Ba$_2$Mg$_2$Sb$_3$ (C2/m, No. 12), +0.5% uniaxial strain along [001] by HSE06 hybrid DFT → longest Mg bond length in the first coordination shell 3.021 Å, mean lateral strain ε$_{lat}$ -0.108 %
SrCaMgPAs (Cmc2$_1$, No. 36), +2.4% biaxial strain in the (100) plane by HSE06 hybrid DFT → longest Mg bond length in the first coordination shell 2.797 Å, (100) out-of-plane strain -1.232 %
Mg$_2$TiO$_4$ (magnesium orthotitanate) (Imma, No. 74), at 12 GPa by HSE06 hybrid DFT → longest Mg bond length in the first coordination shell 2.073 Å, volumetric strain -6.563 %
Mg$_3$Zn$_3$S$_5$Se (P1, No. 1), -2.4% uniaxial strain along [100] by HSE06 hybrid DFT → longest Mg bond length in the first coordination shell 2.545 Å, mean lateral strain ε$_{lat}$ 0.786 %
Sr$_2$MgO$_2$I$_2$ (C2/m, No. 12), -1% biaxial strain in the (001) plane by HSE06 hybrid DFT → longest Mg bond length in the first coordination shell 1.891 Å, (001) out-of-plane strain 1.154 %
LiMgIr$_4$Sn$_4$ (Pmm2, No. 25), -0.75% biaxial strain in the (001) plane by r2SCAN meta-GGA → longest Mg bond length in the first coordination shell 3.313 Å, (001) out-of-plane strain 0.978 %
MgHg$_2$Hf$_3$Ti$_3$Ag$_3$ (Cmm2, No. 35), -0.5% uniaxial strain along [010] by r2SCAN meta-GGA → longest Mg bond length in the first coordination shell 3.128 Å, mean lateral strain ε$_{lat}$ 0.197 %
SrMgSi (Pnma, No. 62), -2% uniaxial strain along [100] by HSE06 hybrid DFT → longest Mg bond length in the first coordination shell 2.983 Å, mean lateral strain ε$_{lat}$ 0.386 %